DFT results

BEEF-vdW gives a substitutional Mg impurity at the Sc site (11-fold site) in rhombohedral Sc4Pt2Zn [R-3m] (on 1 of 16 sublattice sites) a density of states within about 0.4 eV of the Fermi energy of 0.762 states/eV per atom.
HSE12s predicts that cubic TiFe3C [Pm-3m] has a density of states within about 0.4 eV of the Fermi energy of 0.037 states/eV per atom.
LDA gives triclinic Ti2Sn3SSe9 [P1] a density of states within about 0.4 eV of the Fermi energy of 0.401 states/eV per atom.
rev-vdW-DF2 gives Nb substituting for Ti (site 1 of 5) in TiAl [P3m1] (1 in 20) a density of states within about 0.4 eV of the Fermi energy of 0.888 states/eV per atom.
r2SCAN+SOC gives TaNbWSi6 [Fmm2] a density of states within about 0.4 eV of the Fermi energy of 0.238 states/eV per atom.
HISS gives trigonal La3Co2In4 [P3] a density of states within about 0.4 eV of the Fermi energy of 0.505 states/eV per atom.
HSE06 predicts that a neutral interstitial Ar atom in tetragonal Zr2Ti2GeSi [P4mm] (24-atom host supercell) has a density of states within about 0.4 eV of the Fermi energy of 0.530 states/eV per atom.
r2SCAN predicts that Cl substituting for O (4-fold site) in T′-La2CuO4 [I4/mmm] (1 in 20) has a density of states within about 0.4 eV of the Fermi energy of 0.100 states/eV per atom.
r2SCAN+SOC gives a substitutional Ta impurity at the Zr site (8-fold site) in tetragonal Zr4MnRh3 [P4/mmm] (on 1 of 16 sublattice sites) a density of states within about 0.4 eV of the Fermi energy of 0.737 states/eV per atom.
PBEsol gives a two-dimensional (2D) nanosheet of Nb3VTe8 (remark: not the ground state) a density of states within about 0.4 eV of the Fermi energy of 0.661 states/eV per atom, a spin polarization near E_F of -2.17 % and a maximum atom-resolved spin moment of 1.144 Bohr magnetons.
HSE06 gives a substitutional Li impurity at the Pd site (next to 4 Ag and 8 Pd) in tetragonal HfPd6Ag [P4/mmm] (on 1 of 24 sublattice sites) a density of states within about 0.4 eV of the Fermi energy of 0.446 states/eV per atom.
BEEF-vdW predicts that a substitutional Ru impurity at the Rh site (next to 8 Ti) in trigonal Ti3MoRh2 [P-3m1] (on 1 of 12 sublattice sites) has a density of states within about 0.4 eV of the Fermi energy of 0.530 states/eV per atom.